First-principles data

Compound	Symmetry	Theory	Calculated band gap [eV]
K$_{2}$Rh$_{2}$SeS$_{3}$	Cm	LAK	1.52